Simulation summary

crystal & symmetry & system & theory & result \\
\hline
monoclinic ordered Cs$_{0.25}$K$_{0.75}$HgSb & #10 & +3% uniaxial strain along [100] & PBE & maximum first-shell Hg–neighbour separation r$_{max}$ 2.876 Å; mean ε$_{trans}$ -0.859 % \\
orthorhombic HgAsNI$_{2}$ & #38 & at 6 GPa & rev-vdW-DF2 & maximum first-shell Hg–neighbour separation r$_{max}$ 2.081 Å; dilatation ΔV/V -22.26 % \\
Hg4Cr2As3I3 & Pm & -1.5% biaxial strain in the (100) plane & PBEsol & maximum first-shell Hg–neighbour separation r$_{max}$ 3.338 Å; strain perpendicular to the (100) plane 1.861 % \\
orthorhombic ordered Cd$_{0.75}$Hg$_{0.25}$S$_{0.5}$Se$_{0.5}$ & #25 & -0.75% biaxial strain in the (100) plane & PBEsol & maximum first-shell Hg–neighbour separation r$_{max}$ 2.642 Å; strain perpendicular to the (100) plane 0.779 % \\